Simulation summary

Q: What does r2SCAN give for AuPt4Ti5 in P4/mmm, tetragonal?
A: The total magnetic moment per atom is 0.0 μB/atom.

Task: estimate the r2SCAN result for Cu2Sb-type manganese aluminum germanide in P4/nmm, tetragonal.
Answer: total magnetic moment per atom 0.8 μB/atom
As measured, it has a saturation moment per atom of 0.567 μB (Cu2Sb type).

Q: What does r2SCAN give for Cr2Pt9Ti in P4/mmm, tetragonal?
A: The total magnetic moment per atom is 0.5 μB/atom.

Task: estimate the r2SCAN result for NiFeS4 in P21/c.
Answer: total magnetic moment per atom 0.0 μB/atom

Task: estimate the r2SCAN+rVV10 result for CeLi3Te3 in R-3, rhombohedral.
Answer: total magnetic moment per atom 0.0 μB/atom

Q: What does r2SCAN+U give for NiO6SnTe in P-31c, trigonal?
A: The total magnetic moment per atom is 0.0 μB/atom.

Task: estimate the r2SCAN result for Cu2F7K2Rb in I4/mmm, tetragonal.
Answer: total magnetic moment per atom 0.0 μB/atom

Q: What does r2SCAN+U give for F6MnRa2 in P-3m1, trigonal?
A: The total magnetic moment per atom is 0.0 μB/atom.